Computed values

According to r2SCAN+rVV10, tetragonal CsBr2F (P4/mmm, tetragonal) has a cesium 5p occupation number per atom of 6.0, a band center ε_5p − E_VBM of occupied Cs states of -6.45 eV, a bromine 4p occupation number per atom of 5.0, a band center ε_4p − E_VBM of occupied Br states of -1.89 eV, a fluorine 2p occupation number per atom of 5.7 and a band center ε_2p − E_VBM of occupied F states of -2.16 eV.